DFT results

At the DFT (r2SCAN) level, a neutral Pt-on-Ni antisite (next to 4 Ni and 8 Pt) in MoPt4Ni3 (space group C2/m) (32-atom cell, from the pure elements) shows an energy of formation of 0.1 eV.
At the DFT-PBEsol level, the V_{O}^0 defect in SrPtWO6 (space group No. 149) (27-atom cell, μ_i = μ_i(pure element)) shows an energy of formation of 2.4 eV.
According to SevenNet-l3i5 (machine-learned potential), the V_{B}^0 defect in Ni7B3 (space group No. 186) (40-atom cell, Ni-rich growth conditions) has an energy of formation of 0.1 eV.
At the N12 level, a neutral Mo vacancy (site 2 of 4) in Mo4STe7 (space group P1) (24-atom cell, from the pure elements) (remark: doubtful: it includes the strain energy of another functional's geometry) shows an energy of formation of 3.6 eV.